Calculated properties

Within DFT-r2SCAN, GeTe [R3m] (polar rhombohedral structure, in tension along [2-1-10], other stresses relaxed) is found to have a lateral strain in the [01-10] direction at 1% elongation of -0.3 % and a lateral strain in the [01-10] direction at 2.5% elongation of -0.6 %.